Computed values

formula & space group & case & method & γ (relative to bulk and molecular H$_2$) [J m-2] \\
\hline
ordered Ge$_{0.4}$Si$_{0.6}$(100) slab & C2/m & hydrogen-terminated film, 9.8 Å thick & PBEsol & 0.272 \\